Calculated properties

amorphous InGaZnO4 (cooled at 270 K/ps), O atom (neighbours In at 2.05 Å (which has 5 O), In at 2.08 Å (6 O), In at 2.12 Å (6 O); 3.73 Å from the defect) at an O vacancy (charge 0; the missing O was bonded to 2 In and 1 Ga; nearest metals Ga at 1.1 Å, In at 2.0 Å, In at 3.0 Å, Zn at 3.2 Å and In at 3.6 Å), 1 eV broadening, energy scale calibrated to ZnO's measured peak | r²SCAN with a full core hole (remark: such values missed their lab check; a learned potential made the glass; includes a lasting rearrangement of the glass) | X-ray absorption onset E_onset at the O K edge (0.25 Mb criterion): 531.06 eV | centre of gravity of the oxygen K-edge X-ray absorption spectrum over 528–548 eV: 538.47 eV | X-ray absorption peak energy Ep (O K edge, 1st of 5 peaks): 532.6 eV | O K-edge absorption peak energy (2nd of 5 peaks): 534.3 eV | E_peak (O K-edge absorption, peak 3 of 5): 538.3 eV | O K-edge XANES peak energy (peak 4 of 5): 540.0 eV
non-crystalline In-Ga oxide of metal composition In:Ga = 1:5, O atom (neighbours Ga at 1.88 Å (which has 4 O), Ga at 1.89 Å (4 O), Ga at 1.98 Å (4 O); 2.21 Å from the defect) at an O vacancy (charge +2; the missing O was bonded to 1 In and 2 Ga; nearest metals Ga at 2.1 Å, Ga at 2.4 Å, In at 2.5 Å, Ga at 3.6 Å and Ga at 3.6 Å), broadened by 1 eV, energy scale aligned to the experimental peak of ZnO | r²SCAN with half a core hole (remark: such values missed their lab check; a learned potential made the glass; includes a lasting rearrangement of the glass) | X-ray absorption onset E_onset at the O K edge (0.25 Mb criterion): 532.61 eV | centre of gravity of the oxygen K-edge X-ray absorption spectrum over 528–548 eV: 538.69 eV | X-ray absorption peak energy Ep (O K edge, 1st of 2 peaks): 534.9 eV | O K-edge absorption peak energy (2nd of 2 peaks): 538.4 eV